DFT results

[r2SCAN] Lu2ScAlO6 (C2/m): shortest Lu nearest-neighbour distance = 2.166 angstrom, maximum first-shell bond length around lutetium = 2.261 angstrom
[r2SCAN] Lu2Cr2C3 (C2/m, No. 12): shortest Lu nearest-neighbour distance = 2.369 angstrom, maximum first-shell bond length around lutetium = 2.540 angstrom
[r2SCAN] Lu2OS2 (P21/c, No. 14): shortest Lu nearest-neighbour distance = 2.203 angstrom, maximum first-shell bond length around lutetium = 2.244 angstrom